Simulation summary

Compound; Space group; Case; Method; Result
h-BN; P63/mmc; C on B's site next to Mg on B's site, at the measured lattice, charge +1, spin 1/2, about C1 symmetry, nucleus: N with 3 B at 1.45 to 1.46 Å, 2.41 Å from the atom with the most spin; PBEsol on HSE06 geometries; "a_iso(¹⁴N) 5.74 MHz; ¹⁴N anisotropic hyperfine constant b (A∥ = a + 2b) 2.25 MHz; ∫(ρ↑ − ρ↓) dV over the atom's Voronoi cell 0.037 electrons"
2H-aluminium nitride; -; defect pair of a Zn-on-Al substitution and a Zn-on-Al substitution (Zn_Al–Zn_Al), charge +1, spin 3/2, about Cs symmetry, nucleus: N with 2 Al at 1.86 to 1.92 Å and 2 Zn at 1.99 Å, 3.27 Å from the atom with the most spin; HSE06 hybrid DFT; "a_iso(¹⁴N) 4.94 MHz; ¹⁴N anisotropic hyperfine constant b (A∥ = a + 2b) 7.27 MHz; ¹⁴N quadrupole coupling constant e²qQ/h 4.23 MHz; η 0.33; ∫(ρ↑ − ρ↓) dV over the atom's Voronoi cell 0.542 electrons; Ns↑ − Ns↓ in the atom's PAW sphere 0.013 electrons"